{"compound": "SnGe2O6", "space_group": "C2, monoclinic", "system": "+2% equibiaxial strain in (010)", "method": "DFT (PBE)", "remark": "doubtful", "harmonic average of the effective mass of holes over crystal directions [m0]": 5.269}
{"compound": "GaAl2As3", "space_group": "P3m1", "system": "-1.2% biaxial strain in the (0001) plane", "method": "r2SCAN meta-GGA", "computed lowest direct bandgap [eV]": 1.744}